Simulation summary

LaAlO3 glass, reaction Al-O + NH3 → Al-NH2 + H-O of one molecule with one Al-O bond, at one 1.76 Å bond picked as typical, with the attacked Al bonded to 4 O, and the leaving O to 2 Al and 1 La at angles of 120° and 134° to the bond, in the product | r2SCAN+rVV10 (remark: a learned potential made the glass; other bonds change too; the attacked bond doesn't fully break) | distance between the attacked Al and the leaving O 1.98 angstrom | r(Al_attacked–N_molecule) 1.95 angstrom | distance d(N–H) between the molecule's N and the H being transferred 2.62 angstrom | distance between the leaving O and the transferred H 0.98 angstrom